Simulation summary

compound & symmetry & functional & result \\
\hline
MgBeSi2As4 & I-4 & r2SCANh & computed lowest direct bandgap 1.91 eV; computed band gap with SOC 1.82 eV; D$_{calc}$ 3.84 g cm⁻³; signed distance to the hull of all other phases (positive above) 48 meV atom⁻¹ \\
tetragonal TiWRe & #99 & r2SCAN & B$_0$ 262 GPa \\